According to LAK with a full core hole on r2SCAN geometries, an O atom (neighbours In at 2.17 Å (which has 6 O), In at 2.19 Å (5 O), In at 2.25 Å (5 O), In at 2.41 Å (6 O); 1.79 Å from the defect) at an O vacancy (charge +2; the missing O was bonded to 4 In; nearest metals In at 2.1 Å, In at 2.2 Å, In at 2.3 Å, In at 2.3 Å and In at 3.4 Å) in amorphous In-Zn mixed oxide with a molar In-to-Zn ratio of 5:1 (spectral broadening 1 eV, measured ZnO peak used as the energy calibration standard) (remark: such values missed their lab check; a learned potential made the glass; includes a lasting rearrangement of the glass) has an onset energy of the oxygen K-edge NEXAFS spectrum at the 0.25 Mb level of 531.28 eV, an O K-edge XAS centroid (528–548 eV) of 537.65 eV, an O K-edge XAS peak position (1st of 2 peaks) of 533.0 eV and an energy of the 2nd of 2 peaks in the O K-edge XANES of 537.2 eV.
According to LAK with a full core hole on r2SCAN geometries, an O atom (neighbours Ga at 1.85 Å (which has 4 O), In at 2.02 Å (5 O), In at 2.13 Å (5 O)) in amorphous InGaZnO4 generated with a cooling rate of 3 K/ps (non-defective cell, melt-quench realization 8, spectrum broadened by 1 eV, photon energies calibrated using the experimental ZnO peak) (remark: such values missed their lab check; a learned potential made the glass) has an onset energy of the oxygen K-edge NEXAFS spectrum at the 0.25 Mb level of 531.79 eV, an O K-edge XAS centroid (528–548 eV) of 538.61 eV, an O K-edge XAS peak position (1st of 3 peaks) of 533.5 eV, an energy of the 2nd of 3 peaks in the O K-edge XANES of 538.4 eV and an O K-edge absorption peak energy (3rd of 3 peaks) of 543.7 eV.
At the LAK with a full core hole on r2SCAN geometries level, an O atom (neighbours Zn at 1.96 Å (which has 4 O), Zn at 2.01 Å (4 O), In at 2.12 Å (5 O), Zn at 2.28 Å (4 O)) in amorphous In-Zn mixed oxide with a molar In-to-Zn ratio of 1:2 (non-defective cell, melt-quench realization 6, spectrum broadened by 1 eV, photon energies calibrated using the experimental ZnO peak) (remark: such values missed their lab check; a learned potential made the glass) shows an onset energy of the oxygen K-edge NEXAFS spectrum at the 0.25 Mb level of 531.88 eV, an O K-edge XAS centroid (528–548 eV) of 538.08 eV, an O K-edge XAS peak position (1st of 2 peaks) of 534.3 eV and an energy of the 2nd of 2 peaks in the O K-edge XANES of 536.1 eV.
According to r2SCAN with half a core hole, an O atom (neighbours Ga at 1.89 Å (which has 5 O), Ga at 1.90 Å (4 O), In at 2.18 Å (5 O)) in amorphous In-Ga mixed oxide with a molar In-to-Ga ratio of 2:1 (non-defective cell, melt-quench realization 1, spectrum broadened by 1 eV, photon energies calibrated using the experimental ZnO peak) (remark: such values missed their lab check; a learned potential made the glass) has an onset energy of the oxygen K-edge NEXAFS spectrum at the 0.25 Mb level of 532.06 eV, an O K-edge XAS centroid (528–548 eV) of 538.98 eV, an O K-edge XAS peak position (1st of 3 peaks) of 534.6 eV, an energy of the 2nd of 3 peaks in the O K-edge XANES of 538.7 eV and an O K-edge absorption peak energy (3rd of 3 peaks) of 546.0 eV.
At the LAK with a full core hole on r2SCAN geometries level, the O atom (of those within 4 Å) whose 1s level changes most at an O vacancy (charge 0) in a-In–Ga–Zn–O with cation ratio In:Ga:Zn = 2:1:3 (remark: such values missed their lab check; a learned potential made the glass; some sites may ionize in a larger cell; some sites include a lasting rearrangement of the glass) shows an onset energy E_onset of the O K absorption edge at 0.25 Mb (average of 27 site values, 1 eV broadening, calibrated against the measured ZnO peak) of 531.55 eV, a lowest O K-edge XAS onset energy among 27 sites (at a cross section of 0.25 Mb, broadened by 1 eV, aligned to the experimental ZnO peak) of 530.65 eV, an O K-edge onset (σ = 0.25 Mb, 1 eV broadening, calibrated to expt. ZnO peak, max. of 27 sites) of 532.25 eV, a spread (1 s.d.) of the X-ray absorption onset at the oxygen K edge among 27 sites of 0.37 eV, an average O K-edge XAS onset for the 3 atoms with 2 In and 1 Ga nearest neighbors (σ_abs = 0.25 Mb, 1 eV broadening, calibrated against the measured peak of ZnO) of 531.72 eV and an average O K-edge XAS onset for the 4 atoms with 2 In and 2 Zn nearest neighbors (σ_abs = 0.25 Mb, 1 eV broadening, calibrated against the measured peak of ZnO) of 531.20 eV.